Simulation summary

When the Fe-Si pair (Fe_Ga–Si_Ga) in hexagonal GaN (in its lowest form at each charge) is calculated with HSE06 hybrid DFT (remark: not checked against measurements), the algebraically smallest eigenvalue of P_ij, the elastic dipole tensor, in the 0 charge state (positive if the crystal expands) is -4.8 eV, the middle principal value of the elastic dipole tensor P_ij at q = 0 (positive = expands the crystal) is -3.9 eV and the elastic dipole tensor, max. principal value (q = 0, > 0 for expansion) is -1.8 eV.
We ran HSE06 hybrid DFT on the Sn-vacancy pair (Sn_Ga–V_Ga) in zinc-blende GaAs [No. 216] (charge 0, spin 1, about Cs symmetry, nucleus: As with 4 Ga at 2.45 to 2.47 Å, 7.87 Å from the atom with the most spin, mean of 2 alike) (remark: probably depends on the cell's size) and found that its ⁷⁵As nuclear quadrupole coupling constant is 16.6 MHz, its η is 0.41, its Voronoi spin population of the atom is 0.041 electrons, its l = 0 projected spin population in the atom's PAW sphere is 0.001 electrons and its integrated p spin density inside the atomic PAW sphere is 0.025 electrons.
We ran HSE06 hybrid DFT on W on Mo's site beside an adatom of H in free-standing monolayer 2H-MoTe2 (remark: the same atoms are lower as another defect; such values missed their lab check) and found that its (0/+1) thermodynamic transition level above the valence band edge is 0.90 eV, its (0/+1) thermodynamic transition level below the conduction band edge is 0.67 eV, its Fermi-level position of the +1/0 charge-state transition, with the vacuum level as zero is -4.32 eV, its (-1/0) thermodynamic transition level above the valence band edge is 1.40 eV, its (-1/0) thermodynamic transition level below the conduction band edge is 0.17 eV and its Fermi-level position of the 0/-1 charge-state transition, with the vacuum level as zero is -3.81 eV.
When a primary knock-on phosphorus atom in GaP [No. 216] (bonded to 4 Ga, 144-atom cell at 0 K, kicked about 3° off [110], 33° from pointing at a bonded neighbour, on a line that passes 0.2 Å from the P atom 3.9 Å ahead, one trajectory after a recoil of 15.7 eV) is calculated with r2SCAN molecular dynamics, the distance of the primary knock-on atom (PKA) from its initial position at 40.01 fs is 2.48 Å, the distance of the primary knock-on atom (PKA) from its initial position at 57.92 fs is 3.02 Å, the distance of the primary knock-on atom (PKA) from its initial position at 86.61 fs is 3.49 Å, the distance of the primary knock-on atom (PKA) from its initial position at 133.57 fs is 3.58 Å, the distance of the primary knock-on atom (PKA) from its initial position at 192.74 fs is 3.46 Å and the distance of the primary knock-on atom (PKA) from its initial position at 291.88 fs is 3.39 Å.
We ran HISS on the Se vacancy in zinc-blende ZnSe [No. 216] (net spin 1 μB at charge +1 and 0 μB at charge 0) (remark: one charge is never the lowest (negative U); one vibration describes it poorly; such barriers missed their lab check, and real ones can be far lower) and found that its classical barrier for electron capture at charge state +1 (configuration-coordinate diagram) is 0.03 eV, its non-radiative electron-capture barrier by Marcus theory, starting from charge state +1 is 0.00 eV, its E_b,p (classical, CC diagram, q = 0 before capture) is 0.00 eV and its activation barrier for capture of a hole at charge 0, Marcus model is 0.00 eV.
When Hf in place of one Si atom 5.1 Å below the Si/Ti-terminated Ti5Si3(0001) surface is calculated with RPBE on rescaled rev-vdW-DF2 geometries (remark: the same calculation in rev-vdW-DF2 missed its lab check on pure metals), the reaction energy ΔE for host + Hf(s) → Hf-substituted host + Si(s) is 3.82 eV.
When the reaction Al(EtCp)(CH3)2* → Al(CH3)2* + (EtCp)* on Al-terminated Ni2Al3(10-11) is calculated with harmonic transition-state theory on RPBE//rev-vdW-DF2 (remark: an adsorbate's ring lies on the surface, and has nearly left its metal), the base-10 logarithm of the forward reaction rate constant in s⁻¹ at 200 °C is 7.9, the base-10 logarithm of the forward reaction rate constant in s⁻¹ at 300 °C is 8.6 and the base-10 logarithm of the forward reaction rate constant in s⁻¹ at 400 °C is 9.0.
We ran harmonic transition-state theory on r2SCAN+rVV10//rev-vdW-DF2 on the dissociation of adsorbed MoOCl₄ into adsorbed MoCl₄ and O on Al-precovered Mo(321) (5.4 Al atoms per nm²) (1.11 nm² cell) (remark: the same calculation in rev-vdW-DF2 missed its lab check on clean surfaces' barriers; an adsorbed state may be short-lived; it may split as it lands; may be too fast, as any rise to the separated fragments isn't counted) and found that its base-10 logarithm of the forward reaction rate constant in s⁻¹ at 200 °C is 7.3, its base-10 logarithm of the forward reaction rate constant in s⁻¹ at 300 °C is 8.2 and its base-10 logarithm of the forward reaction rate constant in s⁻¹ at 400 °C is 8.8.
When (Mg, Sn)-codoped w-GaN with Mg on 8.33% and Sn on 8.33% of cation sites (stress-free, one quasi-random Ga40Mg4Sn4N48 cell, uniform polarization reversal through the layered hexagonal structure) is calculated with r2SCAN+rVV10, the average anion displacement relative to the cations is 1.271 Å and the mean effective charge of an anion over its switching displacement is -2.98 e.
When a C atom (in C9H17N2O3Zr; bonded to H, O and 2 C; one of 2 alike) of the adsorbed product of the step O-Zr(C5H5)(NMe2)2* + O3 → O-Zr(NMe2)2(C5H5O3)* (earlier: ZrCp(NMe2)3 binds at O-H and loses NMe2 as HNMe2) on α-cristobalite SiO₂(101) surface with 4.9 single silanol groups per nm² (coverage 0.61 per nm²) is calculated with r2SCAN+rVV10 (remark: the product may have lower forms), the interatomic distance between bonded C and H atoms is 1.09 Å, the interatomic distance between bonded C and O atoms is 1.47 Å, the shortest C–C bond is 1.49 Å, the maximum bond distance r_max(C–C) is 1.57 Å and the height along the surface normal, measured from the adsorbate-free slab's topmost heavy atom is 1.3 Å.
When Ni in solid solution in ZrC [No. 225] (rich limits set by the pure elements or spontaneous vacancies, ignoring other compounds) is calculated with RPBE on r2SCAN geometries (remark: the same calculation in r2SCAN missed its lab check), the equilibrium activation energy for diffusion by the C vacancy mechanism, relative to its most stable site (Zr-rich limit) is 2.29 eV and the Q (V_C mechanism, equilibrium, C-rich, from the most stable site) is 3.17 eV.
We ran RPBE on rescaled r2SCAN geometries on one sulfur atom introduced into the amorphous WN structure (mean over cells, without zero-point energy) (remark: not checked against measurements; an unconverged hop may be higher; the glass itself settled at a site, which makes this unsure; a most stable site has a host atom moved to another place, and a lower one may have been missed; for H in metallic glasses such barriers are mostly above the measured ones; a learned potential made the glass) and found that its activation energy for diffusion Q_d is 4.51 eV.
We ran r2SCAN with HSE06 band edges on interstitial Ni in cubic Y₂O₃ [No. 206] (remark: a lower state may be missing; less sure for a partly filled d or f shell; a charge may not be stable; the carriers may be the host's own; the host's gap may be too narrow) and found that its (-2/-1) thermodynamic transition level above the valence band edge is 5.54 eV and its (-2/-1) thermodynamic transition level below the conduction band edge is 0.11 eV.
When the Al-N pair (Al_Si–N_O) in zircon-type ZrSiO₄ (charge +3, spin 1/2, about C1 symmetry, nucleus: Zr with 8 O at 2.08 to 2.65 Å, 3.44 Å from the atom with the most spin) is calculated with r2SCAN on HSE06 geometries, the quadrupole interaction constant eQV_zz/h for zirconium-91 is -42.5 MHz and the Voronoi spin population of the atom is 0.014 electrons.
When the reaction Ba(PMe3)* + 2 F* → Ba vacancy + BaF2(PMe3)(g) at a top Ba atom (originally bonded to 7 F) on BaF₂ surface with (111) orientation (1.48 nm² cell) is calculated with r2SCAN+rVV10 (remark: not checked against measurements), the energy to desorb the etch product is 5.92 eV.
We ran a mean-field microkinetic model on r2SCAN+rVV10//rev-vdW-DF2 (worse than guessing on published processes) on thermal atomic layer deposition of Al₃Sc from ScI₃ followed by Al(C₂H₅)₃ on the mixed Al/Sc-terminated Al₃Sc(111) surface (doses: 10 Pa for 2 s then 100 Pa for 10 s, with 5 s purges) (remark: this model missed its lab check; the cycles deposit an excess of the co-reactant's metal, with solid C favoured; not yet steady) and found that its net growth per cycle (GPC) of Sc at 200 °C is 0.098 atoms/nm².
We ran r2SCAN on HSE06 geometries on Mo on Zr's site in monoclinic ZrO2 [P21/c] (charge -1, spin 3/2, about C1 symmetry, nucleus: Mo with 6 O at 2.03 to 2.25 Å, part of the defect and with the most spin) (remark: transition-metal guests' couplings missed their lab check; the orbital term is left out, and may be large) and found that its A_iso(⁹⁵Mo) is 87.8 MHz and its anisotropic ⁹⁵Mo hyperfine constant b (A∥ = a + 2b) is -1.78 MHz.
We ran DD-PBE0 on HSE06 geometries on the Mg-Sn pair (Mg_Ga–Sn_Ga) in monoclinic Ga₂O₃ (charge +1, spin 1/2, on the Ga site with 6 O at a mean 2.00 Å and the Ga site with 6 O at a mean 2.00 Å, about C1 symmetry, nucleus: Ga with 4 O at 1.81 to 1.92 Å, 1.92 Å from the atom with the most spin) (remark: the isotropic part lacks core polarization) and found that its A_iso(⁶⁹Ga) is -74.6 MHz and its dipolar hyperfine coupling T(⁶⁹Ga) (A∥ = A_iso + 2T) is 2.11 MHz.
We ran PBE0-D4//rev-vdW-DF2 on the sublimation 1/4 Zn4(C4H10NO)4(Me)4(s) → ZnC5H13NO(g) (C4H10NO has SMILES CCN([O-])CC) (molecular crystal, space group P21/c, 4 formula units per primitive cell) (remark: the same calculation in rev-vdW-DF2 missed its lab check on differences between like compounds) and found that its static energy of sublimation ΔE_sub, phonons and molecular vibrations excluded is 144.6 kJ mol⁻¹ and its enthalpy of sublimation at 298 K, estimated as the static sublimation energy minus 2RT is 139.7 kJ mol⁻¹.
When the second transition state in the aqueous cleavage of the Si-Ge bond of SiF3-Ge(GeH3)3 (a cluster model of SiGe) by HF (3 further explicit waters, etchant at 1 mol/L, associative path; at this point: Si-Ge breaks) is calculated with ωB97M-V/SMD//B3LYP-D4, the Si–Ge(leaving group) Wiberg bond index is 0.17, the IAO atomic charge at the Si centre is 2.13 e and the q_IAO(leaving Ge) is -0.45 e.
We ran r2SCAN+rVV10 on O vacancy near the amorphous HfO₂/amorphous SiO₂ interface (model 2) (1.2 Å into the amorphous SiO2 from interface 1, total charge 0, reaction: Si-Si + HF → Si-F + H-Si) (remark: one path at one site in one model; an end point may not be fully relaxed; may include a change elsewhere in the stack; the products have a lower arrangement; not checked against measurements) and found that its energy of the final state with respect to the neutral site plus free HF is -0.98 eV.
We ran G0W0@ωB97X-D3(BJ)//ωB97X-D3(BJ) on gaseous BFCl2 (name: dichlorofluoroborane) and found that its binding energy of occupied level 1, counted from the highest, with levels of like energy grouped is 12.3 eV, its binding energy of occupied level 2, counted from the highest, with levels of like energy grouped is 12.7 eV, its binding energy of occupied level 3, counted from the highest, with levels of like energy grouped is 13.3 eV, its binding energy of occupied level 4, counted from the highest, with levels of like energy grouped is 13.6 eV, its binding energy of occupied level 5, counted from the highest, with levels of like energy grouped is 14.5 eV and its binding energy of occupied level 6, counted from the highest, with levels of like energy grouped is 17.0 eV.
When B-site Cd in cubic BN is calculated with HSE06 hybrid DFT (remark: this charge state isn't settled), the d_NN(Cd–N) at q = +1 is 1.92 Å, the Cd displacement from the ideal lattice site, charge state +1 is 0.01 Å, the d_NN(Cd–N) at q = -1 is 1.92 Å and the Cd displacement from the ideal lattice site, charge state -1 is 0.01 Å.
We ran LAK on r2SCAN geometries on an O atom (bonded to 2 Ga and 1 Zn; 3.88 Å from the defect) at an O vacancy with one H 3.6 Å away (charge -1; as H on metal; the missing O was bonded to 2 Ga and 1 Zn; the metals nearest to the vacant site are Ga at 1.5 Å, Ga at 1.6 Å, Zn at 2.1 Å, Ga at 3.2 Å and Ga at 3.2 Å) in Ga-Zn-O in the amorphous phase (Ga:Zn at. ratio 2:1) (remark: such values missed their lab check; a learned potential made the glass; metals trap two of the electrons; includes a lasting rearrangement of the glass) and found that its oxygen-17 quadrupolar coupling C_Q is 5.06 MHz.
When an O dangling bond (backed by one Al) with added H near the interface of amorphous Al2O3 on monolayer MoS2 (0.3 Å into the amorphous Al2O3 from interface 2) is calculated with HSE06+D3(BJ) (remark: one site in one model; includes a wider rearrangement of the stack; the carrier is trapped on other atoms nearby; a lower structure may be missing; a form with H as a separate proton is probably lower; not checked against measurements), the energy released on binding a free H atom, with the defect in charge state 0 both before and after is 4.97 eV.
When one impact of a neutral 35 eV Ar atom on Cu(111) surface, bare before 9.1 Cl per nm² were added (incident along the normal, aimed at a point 0.1 Å from the middle of the widest gap between the top atoms, on a line that passes 0.09 Å from Cu 0.5 Å below the top and 1.39 Å from Cu 2.5 Å below the top, slab at 0 K) is calculated with r2SCAN molecular dynamics (remark: one trajectory, not a mean), the max. Ar depth relative to the highest host atom (positive below, negative above) is -0.65 Å, the minimum over time of the distance from the projectile to the nearest Cl atom is 3.01 Å, the minimum over time of the distance from the projectile to the nearest Cu atom is 1.30 Å, the maximum recoil energy of any Cu target atom is 26.94 eV and the maximum recoil energy of any Cl target atom is 0.31 eV.
We ran HSE06 hybrid DFT on interstitial Fe in monoclinic HfO2 [P21/c] (net spin 3 μB at charge +3 and 4 μB at charge +2) and found that its (+2/+3) thermodynamic transition level above the valence band edge is 1.80 eV and its (+2/+3) thermodynamic transition level below the conduction band edge is 3.92 eV.
We ran LAK ΔSCF on r2SCAN geometries on an O atom (neighbours Ga at 1.84 Å (which has 4 O), Zn at 1.89 Å (4 O), Zn at 1.94 Å (4 O)) in Ga-Zn-O in the amorphous phase (Ga:Zn at. ratio 1:2) (defect-free, quenched sample 5) (remark: not checked against measurements; a learned potential made the glass) and found that its O 1s XPS binding energy shift vs. the mean over O atoms in the defect-free film is 0.03 eV.
We ran DD-PBE0 on HSE06 geometries on the S-S pair (S_Si–S_Si) in diamond cubic Si (charge +1, spin 1/2, about D3d symmetry, nucleus: Si with 4 Si at 2.35 to 2.37 Å, 3.8 Å from the atom with the most spin, mean of 12 alike) (remark: probably depends on the cell's size; sensitive to the k-mesh; the isotropic part lacks core polarization) and found that its isotropic part of the ²⁹Si hyperfine tensor is -12.1 MHz and its axial spin-dipolar term b of the ²⁹Si A-tensor (A∥ = a_iso + 2b) is -0.51 MHz.
We ran RPBE//r2SCAN+rVV10 on the reaction N-H* + TiCp(NMe2)3 → N-Ti(C5H5)(NMe2)2* + HNMe2 (first ligand exchange) on β-Si3N4(0001) with 6.0 NH2 and 6.0 NH per nm² (1.50 nm² cell) (remark: r2SCAN+rVV10 missed its lab check on barriers) and found that its reaction barrier with respect to the adsorbed initial state is 2.19 eV, its energy of the transition state with respect to the infinitely separated reactants is 2.75 eV and its reverse barrier height measured from the adsorbed product state is -0.24 eV.
We ran ωB97M-V//r2SCAN+rVV10 on the reaction N-AlMe(OiPr)* + NH3 + NH3 → N-Al(NH2)(OiPr)* + CH4 + NH3 (co-reactant's ligand exchange; following N-H* + AlMe2(OiPr) → N-AlMe(OiPr)* + CH4; the grafted Al is bonded to one N and one NH2 of the surface) on AlN(101̄0) surface terminated by one NH₂ per top-layer Al and one H per top-layer N (0.93 nm² cell) (remark: r2SCAN+rVV10 missed its lab check on barriers; a higher saddle may lie on the way; the saddle covers only a later part of the step; the saddle covers only part of the step) and found that its reverse reaction barrier relative to the adsorbed product state is 2.61 eV.
When a neutral Si atom on Ga's site in clean (110) surface of GaSb (1.58 nm² cell) is calculated with HSE06-D3(BJ)//r2SCAN+rVV10 (remark: r2SCAN+rVV10 missed its lab check; its electronic state is in doubt), the ΔE_seg(L6→L1, the top layer), negative for favourable segregation is -0.89 eV, the E_seg (layer 6 → layer 2), negative if favorable is -0.45 eV, the segregation energy, 6th atomic layer → 3rd atomic layer (negative = favourable) is -0.30 eV and the energy change on moving the atom from the sixth to the fourth layer is -0.23 eV.